DFT results

PET-OMat-S (machine-learned potential) run on ScTiNi (Pnma) (remark: without LO-TO splitting) finished: highest Γ-point phonon frequency = 267 cm^-1
DFT-PBEsol run on Sc6O5 (C2/m) (remark: without LO-TO splitting) finished: highest Γ-point phonon frequency = 480 cm^-1
rVV10 run on ScBr2I (C2/m) (remark: without LO-TO splitting) finished: highest Γ-point phonon frequency = 271 cm^-1
DFT-PBEsol run on Mg2GeSiO6 (P21/c) (remark: without LO-TO splitting) finished: highest Γ-point phonon frequency = 784 cm^-1
SevenNet-l3i5+D3(BJ) (machine-learned potential) run on Cd2Hg2ZnS5 (I-4m2) (remark: without LO-TO splitting) finished: highest Γ-point phonon frequency = 288 cm^-1
PET-OMAD-S (machine-learned potential) run on YAgCu (I4mm) (remark: without LO-TO splitting) finished: highest Γ-point phonon frequency = 192 cm^-1
DFT-PBEsol run on Ti3In2 (R-3m) (remark: without LO-TO splitting) finished: highest Γ-point phonon frequency = 235 cm^-1
SevenNet-l3i5+D3(BJ) (machine-learned potential) run on SnAu2F8 (P-1) (remark: without LO-TO splitting) finished: highest Γ-point phonon frequency = 593 cm^-1
AM05 run on Zr2InAl (Pmmm) (remark: without LO-TO splitting) finished: highest Γ-point phonon frequency = 276 cm^-1
DFT-PBEsol run on Sn5Se5S (C2/m) (remark: without LO-TO splitting) finished: highest Γ-point phonon frequency = 163 cm^-1
SevenNet-l3i5 (machine-learned potential) run on BaPd2Ga (Pmmn) (remark: without LO-TO splitting) finished: highest Γ-point phonon frequency = 218 cm^-1
PET-OMat-S (machine-learned potential) run on Bi3AsSe2 (C2/c) (remark: doubtful: it relaxed to a cell whose proportions differ from the given one's by over 8%; without LO-TO splitting) finished: highest Γ-point phonon frequency = 147 cm^-1
rVV10 run on AgCoCl3 (Cmc21) (remark: not the ground state; without LO-TO splitting) finished: highest Γ-point phonon frequency = 314 cm^-1
DFT-PBEsol run on CoAuCuSn3 (P-3m1) (remark: without LO-TO splitting) finished: highest Γ-point phonon frequency = 240 cm^-1
rVV10 run on Al2Se5 (C2/m) (remark: without LO-TO splitting) finished: highest Γ-point phonon frequency = 426 cm^-1
DFT-PBEsol run on Mg2RhAl3 (P63/mmc) (remark: without LO-TO splitting) finished: highest Γ-point phonon frequency = 478 cm^-1
MACE-MPA-0 (machine-learned potential) run on Mg2TiAu3 (P4/mmm) (remark: without LO-TO splitting) finished: highest Γ-point phonon frequency = 238 cm^-1
DFT-PBEsol run on LaMn3Ge2 (P63/mmc) (remark: without LO-TO splitting) finished: highest Γ-point phonon frequency = 281 cm^-1
SevenNet-0 (machine-learned potential) run on La3Ti2N6 (I4/mmm) (remark: without LO-TO splitting) finished: highest Γ-point phonon frequency = 732 cm^-1
EAM (force field) run on PtNi2Cu3 (Cm) (remark: without LO-TO splitting) finished: highest Γ-point phonon frequency = 294 cm^-1
MACE-MPA-0 (machine-learned potential) run on LaNiGeN (P4/nmm) (remark: without LO-TO splitting) finished: highest Γ-point phonon frequency = 468 cm^-1
DFT (LDA) run on Pd2Au3In8 (Cmmm) (remark: without LO-TO splitting) finished: highest Γ-point phonon frequency = 190 cm^-1
PET-MAD-S 1.6 (machine-learned potential) run on In2Al3As5 (Cm) (remark: without LO-TO splitting) finished: highest Γ-point phonon frequency = 361 cm^-1
DFT-PBEsol run on V2AlN (P63/mmc) (remark: without LO-TO splitting) finished: highest Γ-point phonon frequency = 631 cm^-1
DFT-PBEsol run on MoAlSb (I4mm) (remark: without LO-TO splitting) finished: highest Γ-point phonon frequency = 338 cm^-1
PET-OMat-S (machine-learned potential) run on TaNb6Ru7 (C2/m) (remark: without LO-TO splitting) finished: highest Γ-point phonon frequency = 241 cm^-1
PET-MAD-S 1.6 (machine-learned potential) run on ScCu2Si (Cmcm) (remark: without LO-TO splitting) finished: highest Γ-point phonon frequency = 370 cm^-1
MACE-MPA-0 (machine-learned potential) run on Pb5CdSe6 (C2/m) (remark: without LO-TO splitting) finished: highest Γ-point phonon frequency = 141 cm^-1
DFT-PBEsol run on Mg2HgZnS4 (P3m1) (remark: without LO-TO splitting) finished: highest Γ-point phonon frequency = 377 cm^-1
DFT-PBEsol run on Ca2Pt2Sn (Immm) (remark: without LO-TO splitting) finished: highest Γ-point phonon frequency = 205 cm^-1
DFT-PBEsol run on YTiNbIr2 (I-4m2) (remark: without LO-TO splitting) finished: highest Γ-point phonon frequency = 288 cm^-1
MACE-MPA-0 (machine-learned potential) run on CoNiCu2 (R-3m) (remark: without LO-TO splitting) finished: highest Γ-point phonon frequency = 252 cm^-1